Calculated properties

| compound | symmetry | case | method | remark | surface energy [J/m²] |
|---|---|---|---|---|---|
| OsRu₂Ti₃P₃(121) | Pnma | - | r2SCAN+rVV10 | - | 2.4 |
| CdHgSi₂As₄(101) | I-4 | - | r2SCAN | may be polar | 0.7 |
| RhCu3Be4 | Im-3m | (211) surface | r2SCAN | - | 2.2 |
| Pt₄BeS₅(103) | I-4m2 | - | r2SCAN | may be polar | 1.1 |
| HfTiPt4Zn2 | P4/mmm | (111) surface | PBEsol | - | 2.1 |
| Hf₂LiN₃(105) | Immm | - | r2SCAN | - | 1.6 |
| PoTe(201) | P2 | - | r2SCAN+rVV10 | - | 0.3 |
| Ga₆CdAs₄Se₄(110) | P-42m | - | r2SCAN+rVV10 | may be polar | 0.8 |